DFT results

At the r2SCAN level, Al2Au8Mg [#12] shows a volume of 16.9 Å³/atom.
According to r2SCAN, Cu2Ti3Zn3 [#71] has an elastic constant (C44) of 75.6 GPa, an elastic constant (C55) of 108 GPa and an elastic constant (C66) of 83.9 GPa.
According to r2SCAN, the 151Eu Mössbauer spectrum of EuCuIn4 [Cmcm] has an isomer shift against EuF3 (Eu) of -10.6 mm/s, a quadrupole coupling (Eu) of 6.96 mm/s, a field gradient Vzz (Eu) of 5.54 ×10²¹ V/m² and a field gradient's asymmetry (Eu) of 0.33.
At the r2SCAN+rVV10 shifted to the HSE06 gap level, C2H12N2O16S3U2 [#1] shows a refractive index at long wavelengths of 1.68, an electronic permittivity of 2.82, a refractive index at 589 nm of 1.70, a birefringence at long wavelengths of 0.047, a birefringence at 589 nm of 0.044 and a Abbe number of 37.